DFT results

Calculations on CdZn$_3$S$_3$Te in Cm, monoclinic (+1.5% strain applied along the [100] axis) with Stillinger-Weber (force field) (remark: without LO-TO splitting) yield an ω$_{max}$(Γ) of 433 1/cm.
Calculations on RbKCaSnO$_4$ in P2/m, monoclinic with optB88-vdW (remark: doubtful) yield a harmonic mean of the directional hole effective masses of 1.346 m_0.
Calculations on BaTiAs$_2$ in P6$_3$/mmc, hexagonal ((0001) in-plane biaxial strain of +3.6%, no out-of-plane cell relaxation) with SevenNet-0 (machine-learned potential) yield an energy relative to the unstrained structure of 22.03 meV atom⁻¹ and a mean in-plane stress σ$_∥$ (positive = tensile) of 3.635 GPa.
Calculations on Sn$_6$SiS$_4$O$_4$ in F$\bar{4}$3m, cubic with r2SCAN+rVV10 (remark: doubtful: the cell and its end members may not have kept one structure) yield an excess enthalpy over a mechanical mixture of F$\bar{4}$3m Sn$_6$SiO$_8$ and F$\bar{4}$3m Sn$_6$SiS$_8$ of 73.18 meV atom⁻¹.
Calculations on NiIn$_2$ in Fm$\bar{3}$m, cubic with MACE-MPA-0 (machine-learned potential) yield an atomic volume of 20.3 Å3/atom.
With hybrid DFT (HSE06), we obtain for WMoSn in I4/mmm, tetragonal a bulk modulus of 180 GPa.
Calculations on WCuAl in P3$_1$12, trigonal with hybrid DFT (HSE06) yield a minimum optical phonon frequency ω$_{min}$ at the Γ point (imaginary modes negative) of 41.61 1/cm.
Calculations on In$_3$Ga$_2$Al$_2$P$_7$ in R3m, rhombohedral with PET-OMat-S+D3(BJ) (machine-learned potential) yield a heat of formation of -0.33 eV/atom.